{"formula": "Mn3Fe3PtCo", "sg": "#99", "case": "+1.5% biaxial strain parallel to (001), zero out-of-plane strain", "xc": "SevenNet-l3i5 (machine-learned potential)", "strain energy [meV atom⁻¹]": 7.549, "average in-plane stress (tensile positive) [GPa]": 6.586}